DFT results

When a full inhibitor layer of diethyl sulfide (bound by Et2S → Et2S*) on OH-terminated amorphous HfO₂ (6.7 OH nm⁻²) (2.5 molecules per nm² in a 1.19 nm² surface cell) is calculated with r²SCAN+rVV10 (remark: this method missed its lab check on layers' densities and losses; one patch of a glass that a learned potential made; this layer may not form), the mean reaction energy per molecule is -0.90 eV and the reaction energy of putting back the most weakly held molecule is -0.81 eV.

We ran r²SCAN+rVV10//rev-vdW-DF2 on the ligand-dissociation step Ir(CF₃C(O)CC(CF₃)O)* ⟶ Ir* + CF₃C(O)CC(CF₃)O* at the Ir(111) surface (remark: this method puts whole depositions too far uphill) and found that its reaction energy (each species adsorbed separately) is 0.48 eV.

When Al_Ta in a stack of (001)-oriented m-HfO₂ between (001)-oriented TaN electrodes (site in the electrode's interface layer (interface 1), CN(N) = 4, CN(O) = 1, 7.5×10¹³ cm⁻²) is calculated with LAK (remark: one site in one model; unstable Bader basins), the Bader charge of the Al atom is 2.49 e.

When cyclo[C(CH₂CH₃)(O)CCHCHCHCH]* + O* → cyclo[C(CH₂CH₃)(O)CCCHCHCH]* + OH* on Mo(321) is calculated with optB88-vdW//rev-vdW-DF2 (remark: the same calculation in rev-vdW-DF2 missed its lab check), the activation barrier from the separately adsorbed reactants is 1.37 eV.

We ran r²SCAN on Cu substituting for Ti in amorphous Ti₄₇N₃₃O₂₀ (site average) (remark: not checked against measurements; a learned potential made the glass) and found that its substitution energy (against bulk Cu and bulk Ti) is 3.39 eV.

When the gas-phase reaction MoCl4(thf)2 → MoCl3(thf)2 + Cl (thf: tetrahydrofuran) is calculated with PBE0-D3(BJ), the Mo-Cl distance to the leaving ligand in the reactant is 2.358 Å, the total Wiberg-Mayer bond order to the leaving ligand is 0.71, the relaxed force constant of the bond that breaks is 158 N/m, the Bader charge on the leaving ligand in the reactant is -0.60 e and the electronic dissociation energy to unrelaxed fragments is 342 kJ/mol.

When an In atom (neighbours O at 2.05, 2.10, 2.16 and 2.27 Å; nearest metal In at 3.13 Å; 2.23 Å from the defect) with the most spin in its sphere at an O vacancy (charge +1; the missing O was bonded to 4 In; nearest metals In at 1.9 Å, In at 2.2 Å, In at 2.3 Å, In at 2.6 Å and In at 3.6 Å) in a-In₂O₃ is calculated with LAK on r²SCAN geometries (remark: a learned potential made the glass; it may ionize in a larger cell; this form is never the stable one in HSE06), the net s spin on the atom (in its PAW sphere) is 0.077 electrons, the net p spin on the atom (in its PAW sphere) is 0.081 electrons and the net d spin on the atom (in its PAW sphere) is 0.002 electrons.

We ran B2GP-PLYP-D3(BJ)//ωB97X-D3(BJ) on the gas-phase dissociation BF2Br → BFBr + F (remark: not checked against measurements) and found that its bond dissociation energy at 0 K is 7.11 eV.

We ran PBE0-D3(BJ)//ωB97X-D3(BJ) on the polar dissociation of an isolated PdCl₂ molecule to PdCl⁺ and Cl⁻ by electron impact (remark: not checked against measurements) and found that its thermochemical threshold energy at 0 K is 8.52 eV.

We ran HSE on a N–N defect pair (N_C–Nᵢ) in 4H-silicon carbide in P6₃mc, no. 186 (4H polytype, charge +1, spin 1/2, on the quasi-cubic site of C, about Cs symmetry, nucleus: N with 4 Si at 1.85 to 1.92 Å, part of the defect, 3.78 Å from the atom with the most spin) and found that its net p spin on the atom (in its PAW sphere) is 0.007 electrons.

We ran r²SCAN on hexagonal close-packed zirconium and found that its lattice constant a is 3.245 Å and its lattice constant c is 5.154 Å. Experiment gives it a = 3.23, c = 5.15 Å (cph).

We ran LC-ωPBE-D3(BJ)/SMD//B3LYP-D4 on the aqueous cleavage of the Si-N bond of SiF3-N(SiH3)2 (a cluster model of silicon nitride) by F⁻ with NH4⁺ (3 further explicit waters, etchant at 1 mol/L, its parts already together, associative path) (remark: this method missed its lab check; the change with temperature is unreliable; ωB97M-V's Si-N barriers are far below those from measured etch rates) and found that its log10 of the Eyring rate per bond in s⁻¹ (80 °C, 1 mol/L of preassociated etchant) is 6.2.